DFT results

Task: estimate the r2SCAN + spin-orbit coupling + Boltzmann transport with a constant mean free path result for Zr5Sn3B in P63/mcm (r2SCAN structure) (remark: the same calculation in r2SCAN missed its lab check; the mean Hall coefficient's sign depends on the scattering that is assumed; so anisotropic that a polycrystal's value can lie far from the mean).
Answer: ordinary weak-field Hall coefficient at 295 K (negative if electron-like) (field along a) -2.78 ×10⁻¹⁰ m³/C, ordinary weak-field Hall coefficient at 295 K (negative if electron-like) (field along c) -2.92 ×10⁻¹⁰ m³/C and ordinary weak-field Hall coefficient at 295 K (negative if electron-like) (averaged over directions) -2.83 ×10⁻¹⁰ m³/C

Q: What does HSE06 on r2SCAN geometries give for an O atom (bonded to 2 In and 1 Ga; 3.10 Å from the defect) at an O vacancy (charge 0; the missing O was bonded to 1 In, 1 Ga and 2 Zn; nearest metals Ga at 1.6 Å, Zn at 1.8 Å, In at 2.2 Å, Zn at 2.6 Å and Ga at 3.5 Å) in low-density a-InGaZnO4 (ρ = 5.53 g/cm³) (remark: such values missed their lab check; a learned potential made the glass)?
A: The quadrupole coupling C_Q of ¹⁷O is 5.38 MHz.

Q: What does HSE06 on r2SCAN+rVV10 geometries give for t-ZrO2:Ca (P42/nmc) with 3.12% Ca on the cation sublattice and 1.56% charge-compensating V_O on the O sublattice (in-plane cell vectors of the polar phase's (111) plane scaled by +2% biaxial strain, own orientation of lowest energy, one special quasi-random Zr31CaO63 cell) (remark: the same calculation in r2SCAN+rVV10 missed its lab check; the tetragonal cell is distorted, and is tetragonal only on average)?
A: The energy relative to the polar Pca21 film is 11.4 meV per formula unit.

Task: estimate the harmonic transition-state theory on r2SCAN+rVV10//rev-vdW-DF2 result for the reaction NH3* + O* → NH2* + OH* on Rh(211) (remark: the same calculation in rev-vdW-DF2 missed its lab check on barriers; the slab's lower magnetic state isn't used).
Answer: log10 of the backward rate constant in s⁻¹ (300 °C, per site at unit coverages) 2.4

Task: estimate the ωB97M-V/C-PCM//B3LYP-D4 result for the aqueous cleavage of the Si-O bond of Si(OH)3-OAl(OH)3⁻ (a cluster model of a silicate of Al) by H3PO4 (associative pathway, 3 additional explicit waters, etchant concentration 1 mol/L) (remark: this method missed its lab check; includes the metal's uptake of water; the metal may hold too few waters; forms with a further bridge, which can be much lower, were left out).
Answer: Gibbs energy of the product complex relative to the separated reactants (25 °C) -10.1 kJ/mol

Q: What does HSE06 ΔSCF give for a Si atom (bonded to 1 O at 1.65 Å, 1 N at 1.79 Å and 2 C at 1.80 to 1.92 Å; 1.8 Å from the defect's centre; 0.7 Å into the 4H-SiC from the interface) at a C dangling bond (backed by three Si) (charge -1; 0.7 Å into the 4H-SiC from the interface) in a stack of SiO2/4H-SiC(11-20) structure after nitridation (remark: atoms' shifts narrowly missed their lab check; one small model of the interface; the frozen core made Si's shifts 12% too large in test molecules)?
A: The core-level Si 2p binding-energy shift (relative to the mean line inside the 4H-SiC without the defect) is -0.08 eV.

Task: estimate the CCSD(T)//ωB97X-D3(BJ) result for the gas-phase dissociative ionization e⁻ + GaMeI2 → GaI2⁺ + CH3 + 2 e⁻ (remark: not checked against measurements).
Answer: thermochemical threshold energy at 0 K 10.34 eV

Q: What does DFT-LDA give for polar orthorhombic (Pca21) HfO2 with Ce on 12.5% of the cation sites ((111) film at 0% biaxial strain, one quasi-random Hf28Ce4O64 cell) (remark: not checked against measurements)?
A: The lattice constant a is 5.214 Å, the lattice constant b is 5.037 Å and the lattice constant c is 5.066 Å.

Task: estimate the r2SCAN+rVV10 result for the reaction aniline → C6H6N* + H* (by C-H scission) on clean NiAl(110) surface (0.92 nm² periodic slab model) (remark: this method missed its lab check on barriers).
Answer: activation barrier (from the adsorbed state) 1.17 eV and transition-state energy (relative to the separated reactants) 0.07 eV

Task: estimate the HSE06 hybrid DFT result for diffusion of interstitial C in sapphire (alumina) (path: the lowest for long-range travel, charge -2) (remark: not checked against measurements).
Answer: migration barrier 2.09 eV, migration volume (positive if pressure raises the barrier) 3.4 Å³, slope of the migration barrier with tensile biaxial strain in the (001) plane 35 meV/%, slope of the migration barrier with tensile strain under uniaxial stress along [100] (minimum over orientations) -84 meV/% and slope of the migration barrier with tensile strain under uniaxial stress along [100] (maximum over orientations) 101 meV/%

Task: estimate the r2SCAN+rVV10 on r2SCAN geometries result for brittle cleavage along a (111) sheet of Pb solutes occupying Cu lattice sites in Cu (copper) in Fm-3m, cubic (Γ_Pb = 4.52 nm⁻² (1 per 4 primitive 2D cells), cell charge q = 0, cleaved between atomic planes spaced by 2.06 Å) (remark: not checked against measurements).
Answer: change in the rigid work of separation per Pb atom (from the pure crystal's) -1.61 eV, peak traction (in rigid separation, estimated at r2SCAN's peak opening) 16.0 GPa and relative change in the peak traction (from the pure crystal's, estimated at r2SCAN's peak opening) -33.4 %

Task: estimate the HSE06-D3(BJ)//r2SCAN+rVV10 result for a neutral Ge atom on Si's site in H-covered Si(001)-2×1 (2.36 nm² simulation cell) (remark: r2SCAN+rVV10 missed its lab check).
Answer: segregation energy from the ninth atomic layer to the sixth atomic layer (negative if favourable) 0.00 eV

Task: estimate the r2SCAN+rVV10 result for MoF6 adsorbed on a full inhibitor layer of aniline (bound by aniline → C6H6N* + ½ H2; 4.5 per nm²), less one molecule per cell, on bare TiN(100) (1.78 nm² cell) (remark: not checked against measurements; it binds more strongly between the inhibitors; the adsorbed precursor is ionized, so this holds only at about one per cell).
Answer: molecular adsorption energy (negative if bound) -1.53 eV

Task: estimate the r2SCAN meta-GGA result for BaTiO3 in P4mm (tetragonal perovskite structure, in tension along [001], other stresses relaxed) (remark: in r2SCAN the structure is unstable, or nearly so, even before it's strained; the structure may change to another form before the highest stress).
Answer: true tensile stress (at 42.5% tensile strain) 13.6 GPa, true tensile stress (at 45% tensile strain) 15.3 GPa, true tensile stress (at 47.5% tensile strain) 16.9 GPa, true tensile stress (at 50% tensile strain) 18.4 GPa, true tensile stress (at 52.5% tensile strain) 19.0 GPa and true tensile stress (at 53.6% tensile strain) 19.2 GPa

Task: estimate the RPBE//r2SCAN+rVV10 result for the reaction H* + H* → H2(g) (recombinative desorption) at neighbouring atoms of two dimers in one row (Si-H and Si-H) on 2×1 H/Si(001) surface with one C atom dimerized with the first atom (2.36 nm² simulation cell) (remark: not checked against measurements).
Answer: reaction energy (to the separated products) 2.15 eV, reaction energy (to the adsorbed products, before desorption) 2.17 eV and desorption energy of the gaseous product -0.02 eV

Q: What does rev-vdW-DF2 on r2SCAN+rVV10 geometries give for the reaction Si-H + H2 → Si-H + H2 of one molecule with one Si-H bond in SiN:H (amorphous, H content 20 at.%, model Si44N62H26) (one representative scissile bond of 1.45 Å, first coordination shells: 1 H and 3 N around the attacked Si, 1 Si around the leaving H) (remark: barely checked against measurements; the glass is a bond-switching model; probably about 0.2 eV too low, to judge by coupled cluster on molecules; a higher saddle may lie on the way)?
A: The transition-state energy (relative to the free gas and the empty glass) is 2.58 eV and the activation barrier (from the molecule's lowest state beside the bond) is 2.02 eV.

Q: What does r2SCAN+rVV10 give for the reaction N-H* + BCl3 → N-BCl2* + HCl (first ligand exchange) on AlN(10-10) slab whose top Al atoms each carry one NH2 and whose top N atoms each carry one H (computational cell spanning 0.93 nm^2) (remark: not checked against measurements)?
A: The adsorption energy before reaction (negative if bound) is -1.67 eV, the reaction energy (from the separated reactants to the separated products) is -0.41 eV, the reaction energy (from the separated reactants to the separated products, at the best site found) is -1.14 eV, the reaction energy (from the separated reactants to the adsorbed products, before desorption) is -1.62 eV and the desorption energy of the gaseous product is 1.21 eV.

Task: estimate the ωB97M-V/SMD//B3LYP-D4 with no outer waters result for inner-sphere complex formation in water ([Ru(H2O)6]³⁺ + Br⁻ ⇌ [RuBr(H2O)5]²⁺ + H2O) (remark: this method missed its lab check; the method's mean absolute error on like measurements is 8.1 log units).
Answer: log10 of the binding constant at 25 °C 12.0 and standard Gibbs energy of reaction at 25 °C -68.7 kJ/mol

Q: What does transition-state theory on r2SCAN+rVV10 give for the reaction GaMe3 → C3H8Ga* + H* (by C-H scission; GaMe3 = trimethylgallium) at a full inhibitor layer of butanethiol (bound by BuSH → C4H9S* + ½ H2; 5.9 per nm²) on bare Mo(110) (1.54 nm² cell, gas at 10 Pa) (remark: not checked against measurements; an unconfirmed saddle; with estimated vibrations)?
A: The Arrhenius activation energy of the reaction from the adsorbed state (250 °C) is 2.24 eV, the log10 of the prefactor of the reaction from the adsorbed state in s⁻¹ (250 °C) is 10.9, the log10 of the rate constant of the reaction from the adsorbed state in s⁻¹ (250 °C) is -10.7, the log10 of the reverse rate constant in s⁻¹ (250 °C) is 3.2 and the log10 of the reaction probability per collision (250 °C) is -23.9.

Task: estimate the r2SCAN meta-GGA result for an O atom (bonded to 2 In and 1 Ga; 2.99 Å from the defect) at an O vacancy (charge +2; the missing O was bonded to 1 In, 1 Ga and 2 Zn; nearest metals Zn at 1.9 Å, In at 2.4 Å, Zn at 2.8 Å, Ga at 2.8 Å and Ga at 3.6 Å) in amorphous 2:1:1 indium-gallium-zinc oxide (remark: such values missed their lab check; a learned potential made the glass; includes a lasting rearrangement of the glass).
Answer: quadrupole coupling C_Q of ¹⁷O 4.39 MHz and field-gradient asymmetry η 0.25

Q: What does PBEsol on HSE06 geometries give for Al on Ti's site in rutile TiO2 in P42/mnm (charge 0, spin 1/2, about C1 symmetry, nucleus: O with 3 Ti at 1.90 to 2.02 Å, 2.77 Å from the atom with the most spin, mean of 2 alike)?
A: The isotropic ¹⁷O hyperfine coupling a is -3.11 MHz, the axial ¹⁷O hyperfine coupling b (A∥ = a + 2b) is -5.37 MHz and the net spin on the atom (in its Voronoi cell) is 0.033 electrons.

Q: What does r2SCAN with semicore states give for an O atom (bonded to 1 In and 2 Ga at 1.85 to 2.15 Å) in amorphous In-Ga-Zn oxide (In:Ga:Zn = 2:2:1) (defect-free, quenched sample 4) (remark: such values missed their lab check; a learned potential made the glass)?
A: The quadrupole coupling C_Q of ¹⁷O is 5.77 MHz.

Task: estimate the transition-state theory on ωB97M-V//r2SCAN+rVV10 result for the reaction O-H* + Ru(tmm)(CO)3 → O-Ru(CO)3(tmm·H)* (Ru(tmm)(CO)3 = tricarbonyl(trimethylenemethane)ruthenium) at a full inhibitor layer of pivalic acid (bound by tBuCOOH + OH* → C5H9O2* + H2O; 2.8 per nm²), less one molecule per cell, on amorphous SiO2 with 4.1 OH per nm² (1.45 nm² cell, gas at 10 Pa) (remark: not checked against measurements; an unconfirmed saddle; one patch of a glass that a learned potential made; the product can fall back, so it assumes a further step that takes 1 s; the slab has a lower form; with estimated vibrations).
Answer: log10 of the net rate per site in s⁻¹, ignoring competing reactions (150 °C) -10.7, log10 of the net rate per site in s⁻¹, ignoring competing reactions (250 °C) -9.1 and log10 of the net rate per site in s⁻¹, ignoring competing reactions (350 °C) -9.6

Task: estimate the r2SCAN-D4//ωB97X-D3(BJ) result for the gas-phase dissociation ZnH(NEt2) → Zn(NEt2) + H (remark: not checked against measurements).
Answer: bond dissociation energy at 0 K 3.44 eV